First-principles data

Ba4Ag2N (I4/mmm) / r²SCAN / plasma frequency ωp: 2.25 eV / RMS Fermi velocity: 3.75 ×10⁵ m/s / ρλ: 38.6 ×10⁻¹⁶ Ω m² / lowest Drude plasma frequency: 1.63 eV / highest plasma frequency ωp in any direction: 2.51 eV / product of bulk resistivity and mean free path (ρ0λ) along the optimal axis: 32.8 ×10⁻¹⁶ Ω m²
Sr2Pd4Ga3Bi (P-4m2) / r²SCAN / plasma frequency ωp: 4.29 eV / RMS Fermi velocity: 5.96 ×10⁵ m/s / ρλ: 16.8 ×10⁻¹⁶ Ω m² / lowest Drude plasma frequency: 2.70 eV / highest plasma frequency ωp in any direction: 4.90 eV / product of bulk resistivity and mean free path (ρ0λ) along the optimal axis: 12.9 ×10⁻¹⁶ Ω m²
Ti2IrZn (P4/mmm) / r²SCAN / plasma frequency ωp: 4.44 eV / RMS Fermi velocity: 3.97 ×10⁵ m/s / ρλ: 10.6 ×10⁻¹⁶ Ω m² / lowest Drude plasma frequency: 3.78 eV / highest plasma frequency ωp in any direction: 5.52 eV / product of bulk resistivity and mean free path (ρ0λ) along the optimal axis: 7.91 ×10⁻¹⁶ Ω m²
Sr2SnSbSe5 (Cmc21) / r2SCAN+rVV10 / plasma frequency ωp: 2.13 eV / RMS Fermi velocity: 5.32 ×10⁵ m/s / ρλ: 64.6 ×10⁻¹⁶ Ω m² / lowest Drude plasma frequency: 0.28 eV / highest plasma frequency ωp in any direction: 3.57 eV / product of bulk resistivity and mean free path (ρ0λ) along the optimal axis: 24.5 ×10⁻¹⁶ Ω m²
La5Bi (Cmmm) / r²SCAN / plasma frequency ωp: 3.32 eV / RMS Fermi velocity: 3.58 ×10⁵ m/s / ρλ: 17.2 ×10⁻¹⁶ Ω m² / lowest Drude plasma frequency: 2.81 eV / highest plasma frequency ωp in any direction: 3.58 eV / product of bulk resistivity and mean free path (ρ0λ) along the optimal axis: 14.9 ×10⁻¹⁶ Ω m²
La3IrPd (C2/m) / r²SCAN / plasma frequency ωp: 2.46 eV / RMS Fermi velocity: 2.93 ×10⁵ m/s / ρλ: 25.8 ×10⁻¹⁶ Ω m² / lowest Drude plasma frequency: 2.24 eV / highest plasma frequency ωp in any direction: 2.77 eV / product of bulk resistivity and mean free path (ρ0λ) along the optimal axis: 21.1 ×10⁻¹⁶ Ω m²
Pt2ZnIn (I4/mmm) / r²SCAN / plasma frequency ωp: 7.33 eV / RMS Fermi velocity: 12.1 ×10⁵ m/s / ρλ: 11.6 ×10⁻¹⁶ Ω m² / lowest Drude plasma frequency: 6.16 eV / highest plasma frequency ωp in any direction: 9.24 eV / product of bulk resistivity and mean free path (ρ0λ) along the optimal axis: 7.38 ×10⁻¹⁶ Ω m²
Hf2Ni2Ag (P4/mbm) / r²SCAN / plasma frequency ωp: 3.82 eV / RMS Fermi velocity: 3.80 ×10⁵ m/s / ρλ: 13.6 ×10⁻¹⁶ Ω m² / lowest Drude plasma frequency: 3.29 eV / highest plasma frequency ωp in any direction: 4.70 eV / product of bulk resistivity and mean free path (ρ0λ) along the optimal axis: 9.85 ×10⁻¹⁶ Ω m²